Calculated properties

compound & system & method & remark & core-level N 1s binding-energy shift (relative to N bonded to 2 C and Sn in gaseous Sn(NMe2)4, after adding the adsorbate-free surface's work function) [eV] \\
\hline
bare Al(111) & N atom (bonded to 2 C, and to Al of the surface; one of 2 alike) of intact adsorbed Sn(NMe2)4, coverage 0.91 per nm² & PBEsol ΔSCF on r2SCAN+rVV10 geometries & not checked against measurements; partly dissociated, with a bond stretched by over 18%; at best metastable, as a reacted form is lower & -1.29 \\